r2SCAN+rVV10 predicts that the reaction Ge-Se + NH3 → Ge-NH2 + H-Se of one molecule with one Ge-Se bond in GeSe glass (at one 2.51 Å bond picked for a low product, with the attacked Ge bonded to 3 Se, and the leaving Se to 2 Ge at an angle of 101° to the bond) (remark: a learned potential made the glass) has a zero-point correction to the energy of the molecule beside the bond before it reacts (relative to the free gas and the empty glass) of 0.12 eV.

r2SCAN+rVV10 predicts that the reaction P-O + H2S → P-SH + H-O of one molecule with one P-O bond in borophosphosilicate glass (BPSG) with 3 B and 2 P atoms per 14 Si atoms (Si28B6P4O75 cell) (at one 1.56 Å bond picked as typical, with the attacked P bonded to 4 O, and the leaving O to 1 P and 1 Si at an angle of 134° to the bond) (remark: the glass is a bond-switching model) has a zero-point correction to the energy of the molecule beside the bond before it reacts (relative to the free gas and the empty glass) of 0.11 eV and a zero-point correction to the reaction energy (from the free gas and the empty glass) of 0.14 eV.

r2SCAN+rVV10 predicts that the reaction Si-O + CH3OH → Si-OCH3 + H-O of one molecule with one Si-O bond in porous carbon-doped oxide (SiCOH) with a methyl-to-silicon ratio of 2:3 (Si27C18O45H54 supercell) (at one 1.62 Å bond picked as typical, with the attacked Si bonded to 3 O and 1 C, and the leaving O to 2 Si at an angle of 139° to the bond) (remark: the glass is a bond-switching model) has a zero-point correction to the energy of the molecule beside the bond before it reacts (relative to the free gas and the empty glass) of 0.04 eV, a zero-point correction to the transition-state energy (relative to the free gas and the empty glass) of -0.01 eV and a zero-point correction to the reaction energy (from the free gas and the empty glass) of 0.02 eV.